When CaTaO₃ (No. 63) is calculated with r²SCAN+rVV10, from the optical spectrum, the plasma energy of the free electrons is 3.39 eV. We ran r²SCAN, from the optical spectrum on PdPb₂ (No. 225) and found that its plasma energy of the free electrons is 7.26 eV. We ran r²SCAN, from the optical spectrum on WGaAl₄ (No. 182) and found that its plasma energy of the free electrons is 3.96 eV. We ran r²SCAN, from the optical spectrum on Pt₃Ga₂Al₃Si (No. 44) and found that its plasma energy of the free electrons is 6.83 eV. We ran PBEsol, from the optical spectrum on LiCaAg (No. 62) (wavelength: 350, thickness: 10) and found that its plasma energy of the free electrons is 4.17 eV. When YScRh₅P₂ (No. 123) is calculated with r²SCAN, from the optical spectrum, the plasma energy of the free electrons is 3.38 eV. We ran r²SCAN+rVV10, from the optical spectrum on Ca₂PtAuAs₂ (No. 187) (wavelength: 633, thickness: 10) and found that its plasma energy of the free electrons is 4.01 eV. When MgAl2 (I41/amd) is calculated with r²SCAN, from the optical spectrum, the plasma energy of the free electrons is 8.90 eV. When Ag₃Sn₂Sb (No. 194) is calculated with r²SCAN, from the optical spectrum, the plasma energy of the free electrons is 6.68 eV. We ran r²SCAN+rVV10, from the optical spectrum on Li₂TaN₂ (No. 164) and found that its plasma energy of the free electrons is 5.14 eV. When CaPd₂Zn₃ (No. 191) (wavelength: 532, thickness: 10) is calculated with PBEsol, from the optical spectrum, the plasma energy of the free electrons is 6.05 eV. We ran r²SCAN+rVV10, from the optical spectrum on CsLuCl3 (P63/mmc) and found that its plasma energy of the free electrons is 2.69 eV.